Calculated properties

r2SCAN predicts that a Zn atom (bonded to 4 O; 3.20 Å from the defect) at an O vacancy with one H 2.2 Å away (charge -1; as H on metal; the missing O was bonded to 2 Ga and 2 Zn; the metals nearest to the vacant site are Ga at 1.4 Å, Ga at 1.6 Å, Zn at 2.1 Å, Zn at 2.6 Å and Zn at 2.7 Å) in amorphous Ga-Zn oxide (Ga:Zn = 1:1) (remark: such values missed their lab check; a learned potential made the glass; metals trap two of the electrons) has a quadrupole coupling C_Q of ⁶⁷Zn of -12.7 MHz and a field-gradient asymmetry η of 0.09.

LAK on r²SCAN geometries gives a Zn atom (bonded to 4 O; to 5 O without the defect; 2.22 Å from the defect) at interstitial H (charge +1; as a hydroxyl; nearest metals Zn at 2.2 Å, Zn at 2.4 Å, Ga at 2.4 Å, In at 2.7 Å and Zn at 2.8 Å) in amorphous In-Ga-Zn-O (In:Ga:Zn = 1:3:6) (remark: such values missed their lab check; a learned potential made the glass) a quadrupole coupling C_Q of ⁶⁷Zn of 17.8 MHz.

r2SCAN gives a Zn atom (with a share of the trapped electrons; neighbours O at 2.01, 2.02, 2.10 and 2.45 Å; nearest metal Zn at 2.61 Å; 1.61 Å from the defect) at an O vacancy (charge 0; the missing O was bonded to 4 Zn; nearest metals Zn at 1.5 Å, Zn at 1.6 Å, Zn at 1.9 Å, Zn at 2.2 Å and Zn at 3.1 Å) in amorphous ternary oxide containing gallium and zinc in a mole ratio of 1 to 2 (remark: such values missed their lab check; a learned potential made the glass) a quadrupole coupling C_Q of ⁶⁷Zn of 26.4 MHz and a field-gradient asymmetry η of 0.25.

HSE06 on r²SCAN geometries gives a Zn atom (bonded to 4 O; 3.58 Å from the defect) at interstitial H (charge +1; as a hydroxyl; nearest metals Zn at 2.4 Å, Zn at 2.5 Å, In at 2.5 Å, Ga at 2.7 Å and In at 2.7 Å) in amorphous In-Ga-Zn-O (In:Ga:Zn = 2:1:3) (remark: such values missed their lab check; a learned potential made the glass; includes a lasting rearrangement of the glass) a quadrupole coupling C_Q of ⁶⁷Zn of 12.4 MHz.

r2SCAN gives a Zn atom (bonded to 3 O and 1 H; to 4 O without the defect; 1.69 Å from the defect) at an O vacancy with one H 2.4 Å away (charge -1; as H on metal; the missing O was bonded to 1 Ga and 2 Zn; the metals nearest to the vacant site are Zn at 1.5 Å, Ga at 1.6 Å, Zn at 1.6 Å, Zn at 3.5 Å and Ga at 3.6 Å) in low-density a-InGaZnO4 (ρ = 5.24 g/cm³) (remark: such values missed their lab check; a learned potential made the glass; metals trap two of the electrons, and in HSE06 such forms are almost never as stable as charge +1) a quadrupole coupling C_Q of ⁶⁷Zn of -16.5 MHz and a field-gradient asymmetry η of 0.26.

LAK on r²SCAN geometries predicts that a Zn atom (bonded to 4 O; 3.78 Å from the defect) at an O vacancy (charge +2; the missing O was bonded to 1 In and 3 Zn; nearest metals Zn at 1.7 Å, Zn at 1.9 Å, Zn at 2.5 Å, In at 2.7 Å and Zn at 3.3 Å) in amorphous ternary oxide containing indium and zinc in a mole ratio of 1 to 5 (remark: such values missed their lab check; a learned potential made the glass; includes a lasting rearrangement of the glass) has a quadrupole coupling C_Q of ⁶⁷Zn of -11.4 MHz.

r²SCAN with semicore states predicts that a Zn atom (bonded to 4 O at 1.91 to 2.14 Å) in amorphous Ga-Zn oxide (Ga:Zn = 1:5) (defect-free, quenched sample 3) (remark: such values missed their lab check; a learned potential made the glass) has a quadrupole coupling C_Q of ⁶⁷Zn of 46.2 MHz.

r2SCAN predicts that a Zn atom (bonded to 4 O; 3.38 Å from the defect) at an O vacancy holding two H (charge 0; as two H on metals; the missing O was bonded to 3 Ga and 1 Zn; nearest metals Ga at 1.7 Å, Ga at 2.0 Å, Ga at 2.4 Å, Zn at 2.7 Å and Ga at 3.5 Å) in amorphous In-Ga-Zn-O (In:Ga:Zn = 1:4:1) (remark: such values missed their lab check; a learned potential made the glass) has a quadrupole coupling C_Q of ⁶⁷Zn of -24.1 MHz and a field-gradient asymmetry η of 0.70.

r2SCAN gives a Zn atom (bonded to 5 O; to 4 O without the defect; 3.41 Å from the defect) at an O vacancy holding one H (charge +1; as H on metal; the missing O was bonded to 2 In and 2 Zn; nearest metals Zn at 1.9 Å, In at 2.1 Å, In at 2.2 Å, Zn at 2.7 Å and Zn at 3.4 Å) in amorphous In-Zn oxide (In:Zn = 1:2) (remark: such values missed their lab check; a learned potential made the glass; includes a lasting rearrangement of the glass) a quadrupole coupling C_Q of ⁶⁷Zn of 31.5 MHz and a field-gradient asymmetry η of 0.56.

LAK on r²SCAN geometries predicts that a Zn atom (bonded to 4 O; 3.11 Å from the defect) at interstitial H (charge +1; as a hydroxyl; nearest metals Zn at 2.4 Å, Zn at 2.4 Å, Zn at 2.6 Å, In at 2.6 Å and In at 2.9 Å) in amorphous In-Zn oxide (In:Zn = 1:3) (remark: such values missed their lab check; a learned potential made the glass) has a quadrupole coupling C_Q of ⁶⁷Zn of 13.0 MHz.

HSE06 on r²SCAN geometries predicts that a Zn atom (bonded to 4 O; 3.73 Å from the defect) at an O vacancy (charge +2; the missing O was bonded to 2 In and 1 Zn; nearest metals In at 2.1 Å, Zn at 2.4 Å, In at 3.0 Å, Zn at 3.0 Å and In at 3.2 Å) in amorphous ternary oxide containing indium and zinc in a mole ratio of 2 to 1 (remark: such values missed their lab check; a learned potential made the glass; includes a lasting rearrangement of the glass) has a quadrupole coupling C_Q of ⁶⁷Zn of 29.4 MHz.

r²SCAN with semicore states gives a Zn atom (bonded to 4 O at 1.82 to 2.00 Å) in amorphous In-Ga-Zn oxide (In:Ga:Zn = 3:1:1) (defect-free, quenched sample 6) (remark: such values missed their lab check; a learned potential made the glass) a quadrupole coupling C_Q of ⁶⁷Zn of -26.4 MHz.

LAK on r²SCAN geometries gives a Zn atom (bonded to 4 O; 3.91 Å from the defect) at interstitial H (charge +1; as a hydroxyl; nearest metals Ga at 2.6 Å, In at 2.7 Å, In at 2.8 Å, In at 2.9 Å and Zn at 3.3 Å) in amorphous In-Ga-Zn-O (In:Ga:Zn = 5:1:6) (remark: such values missed their lab check; a learned potential made the glass) a quadrupole coupling C_Q of ⁶⁷Zn of 19.7 MHz.

HSE06 on r²SCAN geometries predicts that a Zn atom (bonded to 5 O; to 4 O without the defect; 2.53 Å from the defect) at interstitial H (charge +1; as a hydroxyl; nearest metals Zn at 2.4 Å, Zn at 2.4 Å, Zn at 2.5 Å, Zn at 2.7 Å and In at 2.7 Å) in amorphous In-Ga-Zn oxide (In:Ga:Zn = 1:1:4) (remark: such values missed their lab check; a learned potential made the glass) has a quadrupole coupling C_Q of ⁶⁷Zn of 18.5 MHz.